| crystal | space group | system | theory | result |
|---|---|---|---|---|
| α-Al2O3 | R-3c | Zr-on-Al substitution complexed with a La-on-Al substitution (Zr_Al–La_Al), q = 0, S = 1/2, approximately C3 symmetry | HSE06 | N↑ − N↓ summed over all Al atoms 0.02 electrons; N↑ − N↓ summed over all La atoms 0.09 electrons; N↑ − N↓ summed over all O atoms 0.28 electrons; N↑ − N↓ summed over all Zr atoms 0.62 electrons |
| wurtzite AlN | P6_3mc | interstitial N complexed with a Hf-on-Al substitution (N_i–Hf_Al), q = +1, S = 1/2, approximately C1 symmetry | r²SCAN on HSE06 geometries | N↑ − N↓ summed over all Al atoms 0.07 electrons; N↑ − N↓ summed over all Hf atoms -0.01 electrons; N↑ − N↓ summed over all N atoms 0.95 electrons |